Computed values

According to DFT-r2SCAN, Cr7Sn (Pm-3) has a density of states within about 0.2 eV of the Fermi level of 1.003 states/eV per atom. At the PET-OMAD-S (machine-learned potential) level, Ti2Nb2CN (P3m1) shows a bulk modulus of 169 GPa.